Rb2O [Pnma] / PBEsol / incompressibility 21 GPa
BaNb4O6 [P4/mmm] / WC / formation energy -2.6 eV atom⁻¹